Calculated properties

Crystal, Symmetry, System, Theory, Remark, Result
Mo (molybdenum), "Im-3m, No. 229", "cleavage along a (100) plane doped with Se at Mo sites, 2.52 Se per nm² or 1 per 4 primitive cells of the plane, neutral cell, cut between atomic planes 1.58 Å apart, with Se on the relaxed surface after cleaving", r2SCAN meta-GGA, r2SCAN probably overstates the clean faces' magnetism, Bader charge of Se -0.81 e; shortest Se-Mo distance 2.715 Å; height of Se above the outermost host atom 0.17 Å
"InSb:Mg (F-43m, N_Mg = 2.3×10²⁰ cm⁻³, 1.56% of In sites)", -, "periodic array of neutral dopants, at the undoped r2SCAN+rVV10 lattice, no spin-orbit coupling", TASK on r²SCAN geometries, not checked against measurements, shift of the valence band edge on doping (aligned at the host's cores) 0.017 eV; spectral weight kept by the valence band edge 99 %; share of the valence band edge on Mg 0.1 %; shift of the conduction band edge on doping (aligned at the host's cores) 0.054 eV; spectral weight kept by the conduction band edge 97 %; share of the conduction band edge on Mg 0.1 %
rhombohedral LaAlO3, R-3c, "Mn on Al's site, net spin 4 μB at charge 0 and 5 μB at charge -1", DD-r²SCAN, "from an extrapolated curve; such barriers missed their lab check, and real ones can be far lower", classical capture barrier from the configuration-coordinate curves (hole capture at charge -1) 1.20 eV
amorphous Si3N4 slab terminated by NH2 (4.3 nm⁻²) and NH (4.3 nm⁻²), -, "O atom (in CH3O3S; bonded to S, and to Si of the surface) of reacted MeSO3H (split into CH3O3S (on Si) and H (on N)), coverage 0.86 per nm²", r²SCAN ΔSCF on r²SCAN+rVV10 geometries, "not checked against measurements; one small patch, and a learned potential made the glass; the surface is metastable, as it has a lower form; other products may be lower", initial-state part of the O 1s shift (relative to O bonded to S in gaseous MeSO3H) 0.48 eV
reaction Al(Me-amd)(CH3)2* → Al(CH3)2* + Me-amd* on Al/Cu-terminated η2-CuAl(001) (axes b < c < a), -, "Me-amd: N,N'-dimethylacetamidinate", r²SCAN+rVV10//rev-vdW-DF2, the same calculation in rev-vdW-DF2 missed its lab check; no saddle was found on the path, energy of the proposed path's top above the adsorbed reactant 0.20 eV; energy of the proposed path's top relative to the gas-phase reactant -1.79 eV
amorphous Ga2O3 (a-Ga2O3), -, "O atom (neighbours Ga at 1.87 Å (which has 4 O), Ga at 1.93 Å (4 O), Ga at 1.94 Å (5 O)), defect-free, quenched sample 6, 1 eV broadening, energy scale calibrated to ZnO's measured peak", LAK with a full core hole on r²SCAN geometries, not checked against measurements; a learned potential made the glass, peak cross-section of the O K-edge absorption (1st of 2 peaks) 1.37 Mb; peak cross-section of the O K-edge absorption (2nd of 2 peaks) 1.03 Mb
gaseous Ni(CO)3(NH3), -, name: amminetricarbonylnickel, binary-encounter-Bethe (BEB) theory on G0W0 levels//ωB97X-D3(BJ), not checked against measurements, total electron-impact ionization cross section at 50 eV 14.7 Å²; total electron-impact ionization cross section at 70 eV 16.4 Å²; total electron-impact ionization cross section at 100 eV 17.0 Å²; total electron-impact ionization cross section at 200 eV 15.1 Å²; total electron-impact ionization cross section at 500 eV 9.86 Å²; total electron-impact ionization cross section at 1000 eV 6.28 Å²
BF2 adsorbed on the Rh(100) surface, -, -, rev-vdW-DF2, -, shortest bond from adsorbate B to surface Rh 2.22 Å; F-B bond length within the adsorbate 1.35 Å
wurtzite GaN with Sr on 8.33% of the cation sites and Hf on 8.33% of the cation sites, -, "stress-free, one quasi-random Ga40Sr4Hf4N48 cell, single domain", r2SCAN meta-GGA, not checked against measurements, elastic constant C11 285 GPa; elastic constant C12 126 GPa; elastic constant C13 102 GPa; elastic constant C33 294 GPa; elastic constant C44 78 GPa
GaP (gallium phosphide), -, "point defect Al_i, charge +1, no free-carrier scattering, 1e20 defects/cm³", PBEsol (partly with r²SCAN force constants) + T-matrix and Boltzmann transport, the same calculation in r2SCAN missed its lab check on dopants that give free carriers; the defect's scattering is probably a little low, mean phonon-defect scattering rate (0.5 THz) 0.024 ns⁻¹; mean phonon-defect scattering rate (1 THz) 0.54 ns⁻¹; mean phonon-defect scattering rate (1.5 THz) 7.3 ns⁻¹; mean phonon-defect scattering rate (2 THz) 130 ns⁻¹; mean phonon-defect scattering rate (3 THz) 83 ns⁻¹
Ru(CO)5* dissociation into Ru(CO)4* and CO* on O-precovered Ru(0001) (10.1 O/nm²), -, 1.59 nm² cell, optB88-vdW//rev-vdW-DF2, the same calculation in rev-vdW-DF2 missed its lab check on clean surfaces' barriers, "energy of the transition state relative to the gas-phase reactant -2.16 eV; energy of the transition state less that on the clean surface, both relative to the gas 2.16 eV"
alpha-quartz germania, "P3121, No. 152", "Si_Ge–Si_Ge center, charge 0, C1 symmetry, local vibrational mode: the 2nd highest of 16", r2SCAN meta-GGA, -, share of the mode's kinetic energy (on one of the defect's two Si) 0.07; share of the mode's kinetic energy (on the other of the defect's two Si) 0.06
"initially bare diamond(100), with symmetric dimers (2×1), after adsorbing 1.0 HCl per nm²", -, 1.01 nm² cell, HSE06//r²SCAN+rVV10, r2SCAN+rVV10 missed its lab check on level shifts; r2SCAN+rVV10's magnetism here may be an artefact, highest occupied level of the slab's upper half (relative to vacuum) -6.29 eV; lowest unoccupied level of the slab's upper half (relative to vacuum) -3.70 eV
NH2* on Al-terminated NiAl(100), -, -, r²SCAN+rVV10//rev-vdW-DF2, the same calculation in rev-vdW-DF2 missed its lab check, formation energy (against NH3(g) and H2(g)) -1.90 eV
amorphous Ta2O5, -, "reaction Ta-O + HBr → Ta-Br + H-O of one molecule with one Ta-O bond, at one 1.9 Å bond picked for a low transition state and for a low product, with the attacked Ta bonded to 5 O, and the leaving O to 2 Ta at an angle of 147° to the bond", PBE0-D3(BJ) on r²SCAN+rVV10 geometries, the same calculation in r2SCAN+rVV10 missed its lab check on reaction energies; a learned potential made the glass; other bonds change too; the search is unsure in glasses with a metal; the attacked bond doesn't fully break, "reaction energy (from the free gas and the empty glass, negative if favourable) -0.47 eV"
C_O-H complex near the a-HfO2/a-InGa3Zn2O8 interface, -, 6.8 Å into the amorphous InGa3Zn2O8 from interface 2, HISS, one site in one model; the defect moves or rebonds away from this site; an unsure charge correction; the passivant doesn't stay bonded at the defect; includes a wider rearrangement of the stack; not checked against measurements, passivation reaction energy (negative if exothermic) exchanging atoms with H2 molecules (Fermi level at mid-gap of amorphous InGa3Zn2O8) -1.53 eV
zinc-blende GaAs, F-43m, "Cr on Ga's site, in its lowest form at each charge", HSE06 hybrid DFT, -, transition level above the valence band top at a hydrostatic volume change of -1.5% (+1/0) 0.107 eV; transition level above the valence band top at a hydrostatic volume change of +1.5% (+1/0) 0.110 eV; transition level above the valence band top at -1% strain under uniaxial stress along [110] in the most favourable orientation (+1/0) 0.031 eV; transition level above the valence band top at +1% strain under uniaxial stress along [110] in the most favourable orientation (+1/0) 0.025 eV
hydroxylated alpha-Al2O3 (0001) carrying 15.3 × 10¹⁴ bridging OH/cm², -, "band of the bend of OH bonded to two Al (the higher in wavenumber of 2 such; 2 modes per cell) at the reacting site after the step O-H* + HfBr4 → O-HfBr3* + HBr, 1.4 nm² cell", rev-vdW-DF2, not checked against measurements; the product may have lower forms, "infrared intensity (per cell, field normal to the surface) 37 km/mol"
a-In–Ga–Zn–O with cation ratio In:Ga:Zn = 2:1:3, -, "O atom (bonded to 2 In and 2 Zn; 3.77 Å from the defect) at interstitial H (charge +1; as a hydroxyl; nearest metals Zn at 2.3 Å, Zn at 2.5 Å, Zn at 2.5 Å, Zn at 2.6 Å and Ga at 2.8 Å)", r2SCAN meta-GGA, "not checked against measurements; a learned potential made the glass; without the cell's charged background, about 0.2 eV higher per unit of positive charge; with the core hole its sign may differ", initial-state O 1s binding-energy shift (relative to its element's mean in the defect-free film) -0.05 eV; initial-state O 1s binding-energy shift (relative to the same atom without the defect) 0.11 eV
Zr-for-W substitution in amorphous Ta40W35Si25, -, mean over sites, r2SCAN meta-GGA, not checked against measurements; a learned potential made the glass; only 1 site gave a value; sites were chosen for an easy hop of the host's atom, binding energy to a neighbouring W vacancy (positive if they attract) -0.26 eV; barrier to hop into a neighbouring W vacancy 1.71 eV; activation energy of the vacancy hop relative to W's own (barrier difference less binding) -0.81 eV
atomic C coadsorbed with 9.1 preadsorbed CO per nm² on Ir(211), -, 1.09 nm² cell, optB88-vdW//rev-vdW-DF2, the same calculation in rev-vdW-DF2 missed its lab check on clean surfaces, formation energy (against CH4(g) and H2(g)) 1.87 eV; change in adsorption energy from the clean surface (positive if weaker) 0.55 eV
gaseous n-C5H12, -, name: pentane, binary-encounter-Bethe (BEB) theory on G0W0 levels//ωB97X-D3(BJ), not checked against measurements, total electron-impact ionization cross section at 100 eV 14.5 Å²; total electron-impact ionization cross section at 200 eV 11.4 Å²; total electron-impact ionization cross section at 500 eV 6.61 Å²; total electron-impact ionization cross section at 1000 eV 3.99 Å²
"indium gallium oxide (amorphous, 1 In per 5 Ga)", -, "O atom (neighbours Ga at 1.89 Å (which has 4 O), Ga at 1.95 Å (5 O), Ga at 2.13 Å (5 O), In at 2.64 Å (6 O); 1.8 Å from the defect) at an O vacancy (charge +2; the missing O was bonded to 3 Ga; nearest metals Ga at 1.9 Å, Ga at 1.9 Å, Ga at 2.0 Å, Ga at 3.5 Å and Ga at 3.6 Å)", HSE06 ΔSCF on r²SCAN geometries, "not checked against measurements; a learned potential made the glass; without the cell's charged background, about 0.2 eV higher per unit of positive charge", core-level O 1s binding-energy shift (relative to its element's mean in the defect-free film) 0.37 eV
α-cristobalite SiO2(101) with a single-silanol density of 4.9 nm⁻², -, "reaction O-Sn(NMe2)3* + H2O2 → O-Sn(NMe2)2(OOH)* + HNMe2 (co-reactant's ligand exchange; following O-H* + Sn(NMe2)4 → O-Sn(NMe2)3* + HNMe2; the grafted Sn is bonded to one O of the surface), 1.63 nm² cell", RPBE//r²SCAN+rVV10, not checked against measurements, "adsorption energy before reaction (negative if bound) -0.34 eV; reaction energy (from the separated reactants to the separated products) -0.55 eV; reaction energy (from the separated reactants to the separated products, at the best site found) -0.66 eV; reaction energy (from the separated reactants to the adsorbed products, before desorption) -0.44 eV; desorption energy of the gaseous product -0.12 eV"
SiO2 on 4H-SiC(11-20), -, "N on C's site with added H (charge +2; 0.5 Å into the 4H-SiC from the interface; nearest its centre are Si at 1.0 Å, O at 1.1 Å and H at 1.8 Å) in a stack", PBEsol on HSE06 geometries, atoms' shifts narrowly missed their lab check; one small model of the interface, initial-state O 1s binding-energy shift caused by the defect (one atom 2.9 Å from the defect's centre) 1.33 eV; initial-state Si 2p binding-energy shift caused by the defect (one atom 3.1 Å from the defect's centre) 0.94 eV; initial-state Si 2p binding-energy shift caused by the defect (one atom 3.2 Å from the defect's centre) 1.08 eV; initial-state Si 2p binding-energy shift caused by the defect (one atom 3.5 Å from the defect's centre) 1.53 eV; initial-state C 1s binding-energy shift caused by the defect (one atom 3.6 Å from the defect's centre) 0.94 eV; initial-state O 1s binding-energy shift caused by the defect (one atom 3.6 Å from the defect's centre) 1.00 eV
antiparallel bilayer of GaSe-type GaTe in AbbA AccA stacking, -, "sites lettered from the bottom, anions in capitals", HSE06-D3(BJ) on r²SCAN+rVV10 geometries, "not checked against measurements; sensitive to the layer spacing, which this method didn't relax", energy relative to AbbA BaaB stacking 143.36 meV per unit cell
"gallium zinc oxide (amorphous, 2 Ga per 1 Zn)", -, "Zn atom (bonded to 5 O; 3.75 Å from the defect) at an O vacancy (charge +2; the missing O was bonded to 3 Ga and 1 Zn; nearest metals Ga at 2.4 Å, Ga at 2.4 Å, Ga at 2.5 Å, Zn at 2.7 Å and Zn at 3.0 Å)", HSE06 on r²SCAN geometries, "such values missed their lab check; a learned potential made the glass; includes a lasting rearrangement of the glass; the sign means little, as η is near 1", quadrupole coupling C_Q of ⁶⁷Zn -24.6 MHz
Si_i near the SiO2/Si3N4 interface, -, "6.6 Å into the amorphous Si3N4 from interface 2, bonded to 4 N at charge +4, bonded to 1 H + 2 N + 1 Si at charge -2", HSE06 hybrid DFT, one site in one model; its rebonding leaves an atom further out short of a bond; the defect moves or rebonds away from this site; not converged with the cell's size; this method missed its lab check, transition level above valence band of amorphous Si3N4 (+2/0) 1.92 eV; transition level below conduction band of amorphous Si3N4 (+2/0) 2.52 eV; transition level above valence band of amorphous SiO2 (+2/0) 4.26 eV; transition level below conduction band of amorphous SiO2 (+2/0) 3.21 eV
perovskite SrTiO3 with 2 Sr replaced by Bi and 2 Ti by Sc in a supercell of 8 formula units, -, "one quasi-random cell, stress-free, space group Cc, pseudocubic axes a ≤ b ≤ c", DFT-LDA, the same calculation in PBEsol on the r2SCAN+rVV10 structure missed its lab check, optical permittivity along a 6.00; optical permittivity along b 5.86; optical permittivity along c 5.86
homogeneous gas reaction in which IrH3F3 and AlH3 swap ligands to yield IrH4F2 and AlH2F, -, -, transition-state theory with Eckart tunneling on PW6B95-D3(BJ)//ωB97X-D3(BJ), "not checked against measurements; in ωB97M-V at 300 °C it's limited by collisions, so only an upper bound; a species has a lower, rearranged form; overstated, as the saddle lies below the reactants; the pair may be trapped as a complex; strong spin-orbit coupling is left out; a species is a high-lying quartet, not what would really form", "log10 of the rate constant in cm³ molecule⁻¹ s⁻¹ (100 °C, high-pressure limit) -9.4; log10 of the rate constant in cm³ molecule⁻¹ s⁻¹ (200 °C, high-pressure limit) -9.3; log10 of the rate constant in cm³ molecule⁻¹ s⁻¹ (300 °C, high-pressure limit) -9.3; log10 of the rate constant in cm³ molecule⁻¹ s⁻¹ (400 °C, high-pressure limit) -9.2"
amorphous Ga-Zn oxide (Ga:Zn = 1:2), -, "O atom (bonded to 2 Ga and 2 Zn; 3.55 Å from the defect) at an O vacancy (charge 0; the missing O was bonded to 4 Zn; nearest metals Zn at 1.4 Å, Zn at 1.4 Å, Zn at 1.7 Å, Zn at 3.1 Å and Zn at 3.4 Å)", r2SCAN meta-GGA, such values missed their lab check; a learned potential made the glass, quadrupole coupling C_Q of ¹⁷O -3.64 MHz; field-gradient asymmetry η 0.27
ordered Hf0.5Zr0.5O2, "Pc, No. 7", "C_O–Ta_Hf center, polar orthorhombic phase, Hf and Zr in alternate (001) planes, charge 0, spin 1/2, on the O site with 2 Hf and 1 Zr at a mean 2.11 Å, about C1 symmetry, nucleus: Zr with 6 O at 2.04 to 2.30 Å and 1 C at 2.26 Å, 2.26 Å from the atom with the most spin", r²SCAN on HSE06 geometries, hardly checked against measurements for such a metal; this charge is never the stable one; the isotropic part lacks core polarization; in a test radical the isotropic part was over 25% off the all-electron value, axial ⁹¹Zr hyperfine coupling b (A∥ = a + 2b) -1.40 MHz